Simulation summary

Task: estimate the binary-encounter-Bethe (BEB) theory on Hartree-Fock orbitals with an ωB97M-V threshold result for gaseous SnMe3(SiMe3) (name: trimethyl(trimethylsilyl)tin) (remark: not checked against measurements).
Answer: electron-impact ionization rate coefficient (Maxwellian electrons, kT = 2 eV) 7.8e-16 m³/s, electron-impact ionization rate coefficient (Maxwellian electrons, kT = 3 eV) 5.7e-15 m³/s, electron-impact ionization rate coefficient (Maxwellian electrons, kT = 5 eV) 3.5e-14 m³/s and electron-impact ionization rate coefficient (Maxwellian electrons, kT = 10 eV) 1.8e-13 m³/s

Task: estimate the binary-encounter-Bethe (BEB) theory on Hartree-Fock orbitals with an ωB97M-V threshold result for gaseous SnMe(NH2) (name: amido(methyl)tin) (remark: not checked against measurements).
Answer: electron-impact ionization rate coefficient (Maxwellian electrons, kT = 2 eV) 6.4e-16 m³/s, electron-impact ionization rate coefficient (Maxwellian electrons, kT = 3 eV) 3.8e-15 m³/s, electron-impact ionization rate coefficient (Maxwellian electrons, kT = 5 eV) 2e-14 m³/s and electron-impact ionization rate coefficient (Maxwellian electrons, kT = 10 eV) 8.4e-14 m³/s

Q: What does binary-encounter-Bethe (BEB) theory on Hartree-Fock orbitals with an ωB97M-V threshold give for gaseous Rh(N2) (name: (dinitrogen)rhodium) (remark: not checked against measurements; Hartree-Fock's electronic state may differ from DFT's)?
A: The electron-impact ionization rate coefficient (Maxwellian electrons, kT = 2 eV) is 6.6e-16 m³/s, the electron-impact ionization rate coefficient (Maxwellian electrons, kT = 3 eV) is 3.4e-15 m³/s, the electron-impact ionization rate coefficient (Maxwellian electrons, kT = 5 eV) is 1.6e-14 m³/s and the electron-impact ionization rate coefficient (Maxwellian electrons, kT = 10 eV) is 6.4e-14 m³/s.

Q: What does binary-encounter-Bethe (BEB) theory on Hartree-Fock orbitals with an ωB97M-V threshold give for gaseous Ti(NMe2)2(OH) (name: bis(dimethylamido)(hydroxo)titanium) (remark: not checked against measurements; Hartree-Fock's electronic state may differ from DFT's)?
A: The electron-impact ionization rate coefficient (Maxwellian electrons, kT = 2 eV) is 1e-15 m³/s, the electron-impact ionization rate coefficient (Maxwellian electrons, kT = 3 eV) is 5.6e-15 m³/s, the electron-impact ionization rate coefficient (Maxwellian electrons, kT = 5 eV) is 3e-14 m³/s and the electron-impact ionization rate coefficient (Maxwellian electrons, kT = 10 eV) is 1.4e-13 m³/s.

Task: estimate the binary-encounter-Bethe (BEB) theory on Hartree-Fock orbitals with an ωB97M-V threshold result for gaseous InCl2(dmae) (name: dichloro(2-dimethylaminoethoxo)indium) (remark: not checked against measurements).
Answer: electron-impact ionization rate coefficient (Maxwellian electrons, kT = 2 eV) 3.5e-16 m³/s, electron-impact ionization rate coefficient (Maxwellian electrons, kT = 3 eV) 3.3e-15 m³/s, electron-impact ionization rate coefficient (Maxwellian electrons, kT = 5 eV) 2.4e-14 m³/s and electron-impact ionization rate coefficient (Maxwellian electrons, kT = 10 eV) 1.4e-13 m³/s

Task: estimate the binary-encounter-Bethe (BEB) theory on Hartree-Fock orbitals with an ωB97M-V threshold result for gaseous GeCl2(NH2) (name: amidodichlorogermanium) (remark: not checked against measurements).
Answer: electron-impact ionization rate coefficient (Maxwellian electrons, kT = 2 eV) 2.8e-16 m³/s, electron-impact ionization rate coefficient (Maxwellian electrons, kT = 3 eV) 2.3e-15 m³/s, electron-impact ionization rate coefficient (Maxwellian electrons, kT = 5 eV) 1.5e-14 m³/s and electron-impact ionization rate coefficient (Maxwellian electrons, kT = 10 eV) 8.1e-14 m³/s

Q: What does binary-encounter-Bethe (BEB) theory on Hartree-Fock orbitals with an ωB97M-V threshold give for gaseous LuOCl (name: chlorooxolutetium) (remark: not checked against measurements; Hartree-Fock's electronic state may differ from DFT's)?
A: The electron-impact ionization rate coefficient (Maxwellian electrons, kT = 2 eV) is 3.3e-16 m³/s, the electron-impact ionization rate coefficient (Maxwellian electrons, kT = 3 eV) is 2.5e-15 m³/s, the electron-impact ionization rate coefficient (Maxwellian electrons, kT = 5 eV) is 1.5e-14 m³/s and the electron-impact ionization rate coefficient (Maxwellian electrons, kT = 10 eV) is 7.1e-14 m³/s.

Task: estimate the binary-encounter-Bethe (BEB) theory on Hartree-Fock orbitals with an ωB97M-V threshold result for gaseous Li(OH) (name: hydroxolithium) (remark: not checked against measurements).
Answer: electron-impact ionization rate coefficient (Maxwellian electrons, kT = 2 eV) 2.8e-16 m³/s, electron-impact ionization rate coefficient (Maxwellian electrons, kT = 3 eV) 1.7e-15 m³/s, electron-impact ionization rate coefficient (Maxwellian electrons, kT = 5 eV) 8.8e-15 m³/s and electron-impact ionization rate coefficient (Maxwellian electrons, kT = 10 eV) 3.7e-14 m³/s

Q: What does binary-encounter-Bethe (BEB) theory on Hartree-Fock orbitals with an ωB97M-V threshold give for gaseous WS3 (name: tungsten trisulfide) (remark: not checked against measurements; Hartree-Fock's electronic state may differ from DFT's)?
A: The electron-impact ionization rate coefficient (Maxwellian electrons, kT = 2 eV) is 6.8e-16 m³/s, the electron-impact ionization rate coefficient (Maxwellian electrons, kT = 3 eV) is 5e-15 m³/s, the electron-impact ionization rate coefficient (Maxwellian electrons, kT = 5 eV) is 2.9e-14 m³/s and the electron-impact ionization rate coefficient (Maxwellian electrons, kT = 10 eV) is 1.3e-13 m³/s.

Q: What does binary-encounter-Bethe (BEB) theory on Hartree-Fock orbitals with an ωB97M-V threshold give for gaseous InMe2(OAc) (name: (acetato)dimethylindium) (remark: not checked against measurements)?
A: The electron-impact ionization rate coefficient (Maxwellian electrons, kT = 2 eV) is 2.5e-16 m³/s, the electron-impact ionization rate coefficient (Maxwellian electrons, kT = 3 eV) is 2.3e-15 m³/s, the electron-impact ionization rate coefficient (Maxwellian electrons, kT = 5 eV) is 1.7e-14 m³/s and the electron-impact ionization rate coefficient (Maxwellian electrons, kT = 10 eV) is 9.8e-14 m³/s.

Task: estimate the binary-encounter-Bethe (BEB) theory on Hartree-Fock orbitals with an ωB97M-V threshold result for gaseous Ir(C2H4)2 (name: bis(ethylene)iridium) (remark: not checked against measurements; Hartree-Fock's electronic state may differ from DFT's).
Answer: electron-impact ionization rate coefficient (Maxwellian electrons, kT = 2 eV) 8.4e-16 m³/s, electron-impact ionization rate coefficient (Maxwellian electrons, kT = 3 eV) 5.3e-15 m³/s, electron-impact ionization rate coefficient (Maxwellian electrons, kT = 5 eV) 2.9e-14 m³/s and electron-impact ionization rate coefficient (Maxwellian electrons, kT = 10 eV) 1.3e-13 m³/s

Q: What does binary-encounter-Bethe (BEB) theory on Hartree-Fock orbitals with an ωB97M-V threshold give for gaseous ZnMe(OSiH3) (name: methyl(siloxo)zinc) (remark: not checked against measurements)?
A: The electron-impact ionization rate coefficient (Maxwellian electrons, kT = 2 eV) is 1.9e-16 m³/s, the electron-impact ionization rate coefficient (Maxwellian electrons, kT = 3 eV) is 1.8e-15 m³/s, the electron-impact ionization rate coefficient (Maxwellian electrons, kT = 5 eV) is 1.3e-14 m³/s and the electron-impact ionization rate coefficient (Maxwellian electrons, kT = 10 eV) is 7.1e-14 m³/s.

Q: What does binary-encounter-Bethe (BEB) theory on Hartree-Fock orbitals with an ωB97M-V threshold give for gaseous SiH3(iBu) (name: isobutylsilane) (remark: not checked against measurements)?
A: The electron-impact ionization rate coefficient (Maxwellian electrons, kT = 2 eV) is 2.1e-16 m³/s, the electron-impact ionization rate coefficient (Maxwellian electrons, kT = 3 eV) is 2.2e-15 m³/s, the electron-impact ionization rate coefficient (Maxwellian electrons, kT = 5 eV) is 1.7e-14 m³/s and the electron-impact ionization rate coefficient (Maxwellian electrons, kT = 10 eV) is 9.7e-14 m³/s.

Task: estimate the binary-encounter-Bethe (BEB) theory on Hartree-Fock orbitals with an ωB97M-V threshold result for gaseous GeMe3(OH) (name: hydroxytrimethylgermane) (remark: not checked against measurements).
Answer: electron-impact ionization rate coefficient (Maxwellian electrons, kT = 2 eV) 2.2e-16 m³/s, electron-impact ionization rate coefficient (Maxwellian electrons, kT = 3 eV) 2.1e-15 m³/s, electron-impact ionization rate coefficient (Maxwellian electrons, kT = 5 eV) 1.5e-14 m³/s and electron-impact ionization rate coefficient (Maxwellian electrons, kT = 10 eV) 8.7e-14 m³/s

Task: estimate the binary-encounter-Bethe (BEB) theory on Hartree-Fock orbitals with an ωB97M-V threshold result for gaseous SnI2 (name: tin diiodide) (remark: not checked against measurements).
Answer: electron-impact ionization rate coefficient (Maxwellian electrons, kT = 2 eV) 1e-15 m³/s, electron-impact ionization rate coefficient (Maxwellian electrons, kT = 3 eV) 6.8e-15 m³/s, electron-impact ionization rate coefficient (Maxwellian electrons, kT = 5 eV) 3.6e-14 m³/s and electron-impact ionization rate coefficient (Maxwellian electrons, kT = 10 eV) 1.5e-13 m³/s

Task: estimate the binary-encounter-Bethe (BEB) theory on Hartree-Fock orbitals with an ωB97M-V threshold result for gaseous Co(OMe)2 (name: dimethoxocobalt) (remark: not checked against measurements; Hartree-Fock's electronic state may differ from DFT's).
Answer: electron-impact ionization rate coefficient (Maxwellian electrons, kT = 2 eV) 2e-16 m³/s, electron-impact ionization rate coefficient (Maxwellian electrons, kT = 3 eV) 1.7e-15 m³/s, electron-impact ionization rate coefficient (Maxwellian electrons, kT = 5 eV) 1.2e-14 m³/s and electron-impact ionization rate coefficient (Maxwellian electrons, kT = 10 eV) 6.9e-14 m³/s

Q: What does binary-encounter-Bethe (BEB) theory on Hartree-Fock orbitals with an ωB97M-V threshold give for gaseous SbHMe (name: hydrido(methyl)antimony) (remark: not checked against measurements)?
A: The electron-impact ionization rate coefficient (Maxwellian electrons, kT = 2 eV) is 6.2e-16 m³/s, the electron-impact ionization rate coefficient (Maxwellian electrons, kT = 3 eV) is 3.7e-15 m³/s, the electron-impact ionization rate coefficient (Maxwellian electrons, kT = 5 eV) is 1.8e-14 m³/s and the electron-impact ionization rate coefficient (Maxwellian electrons, kT = 10 eV) is 7.6e-14 m³/s.

Q: What does binary-encounter-Bethe (BEB) theory on Hartree-Fock orbitals with an ωB97M-V threshold give for gaseous Sn(vinyl)2 (name: divinyltin) (remark: not checked against measurements)?
A: The electron-impact ionization rate coefficient (Maxwellian electrons, kT = 2 eV) is 9.2e-16 m³/s, the electron-impact ionization rate coefficient (Maxwellian electrons, kT = 3 eV) is 5.6e-15 m³/s, the electron-impact ionization rate coefficient (Maxwellian electrons, kT = 5 eV) is 2.8e-14 m³/s and the electron-impact ionization rate coefficient (Maxwellian electrons, kT = 10 eV) is 1.2e-13 m³/s.

Task: estimate the binary-encounter-Bethe (BEB) theory on Hartree-Fock orbitals with an ωB97M-V threshold result for gaseous Te(tBu) (name: (tert-butyl)tellurium) (remark: not checked against measurements).
Answer: electron-impact ionization rate coefficient (Maxwellian electrons, kT = 2 eV) 9.2e-16 m³/s, electron-impact ionization rate coefficient (Maxwellian electrons, kT = 3 eV) 5.5e-15 m³/s, electron-impact ionization rate coefficient (Maxwellian electrons, kT = 5 eV) 2.9e-14 m³/s and electron-impact ionization rate coefficient (Maxwellian electrons, kT = 10 eV) 1.3e-13 m³/s

Q: What does binary-encounter-Bethe (BEB) theory on Hartree-Fock orbitals with an ωB97M-V threshold give for gaseous SnF4(PH3) (name: tetrafluoro(phosphine)tin) (remark: not checked against measurements)?
A: The electron-impact ionization rate coefficient (Maxwellian electrons, kT = 2 eV) is 4.4e-17 m³/s, the electron-impact ionization rate coefficient (Maxwellian electrons, kT = 3 eV) is 5.9e-16 m³/s, the electron-impact ionization rate coefficient (Maxwellian electrons, kT = 5 eV) is 6.1e-15 m³/s and the electron-impact ionization rate coefficient (Maxwellian electrons, kT = 10 eV) is 4.6e-14 m³/s.

Q: What does binary-encounter-Bethe (BEB) theory on Hartree-Fock orbitals with an ωB97M-V threshold give for gaseous SnH3(OiPr) (name: trihydrido(isopropoxo)tin) (remark: not checked against measurements)?
A: The electron-impact ionization rate coefficient (Maxwellian electrons, kT = 2 eV) is 2.6e-16 m³/s, the electron-impact ionization rate coefficient (Maxwellian electrons, kT = 3 eV) is 2.4e-15 m³/s, the electron-impact ionization rate coefficient (Maxwellian electrons, kT = 5 eV) is 1.7e-14 m³/s and the electron-impact ionization rate coefficient (Maxwellian electrons, kT = 10 eV) is 9.5e-14 m³/s.

Q: What does binary-encounter-Bethe (BEB) theory on Hartree-Fock orbitals with an ωB97M-V threshold give for gaseous TiHF (name: fluorohydridotitanium) (remark: not checked against measurements; Hartree-Fock's electronic state may differ from DFT's)?
A: The electron-impact ionization rate coefficient (Maxwellian electrons, kT = 2 eV) is 2.7e-16 m³/s, the electron-impact ionization rate coefficient (Maxwellian electrons, kT = 3 eV) is 1.6e-15 m³/s, the electron-impact ionization rate coefficient (Maxwellian electrons, kT = 5 eV) is 8.6e-15 m³/s and the electron-impact ionization rate coefficient (Maxwellian electrons, kT = 10 eV) is 3.8e-14 m³/s.

Task: estimate the binary-encounter-Bethe (BEB) theory on Hartree-Fock orbitals with an ωB97M-V threshold result for gaseous ZnCl(OEt) (name: chloro(ethoxo)zinc) (remark: not checked against measurements).
Answer: electron-impact ionization rate coefficient (Maxwellian electrons, kT = 2 eV) 2e-16 m³/s, electron-impact ionization rate coefficient (Maxwellian electrons, kT = 3 eV) 1.8e-15 m³/s, electron-impact ionization rate coefficient (Maxwellian electrons, kT = 5 eV) 1.3e-14 m³/s and electron-impact ionization rate coefficient (Maxwellian electrons, kT = 10 eV) 7.6e-14 m³/s

Q: What does binary-encounter-Bethe (BEB) theory on Hartree-Fock orbitals with an ωB97M-V threshold give for gaseous W(OMe)2 (name: dimethoxotungsten) (remark: not checked against measurements; Hartree-Fock's electronic state may differ from DFT's; a ground state's spin is unsure)?
A: The electron-impact ionization rate coefficient (Maxwellian electrons, kT = 2 eV) is 1.1e-15 m³/s, the electron-impact ionization rate coefficient (Maxwellian electrons, kT = 3 eV) is 5.3e-15 m³/s, the electron-impact ionization rate coefficient (Maxwellian electrons, kT = 5 eV) is 2.5e-14 m³/s and the electron-impact ionization rate coefficient (Maxwellian electrons, kT = 10 eV) is 1.1e-13 m³/s.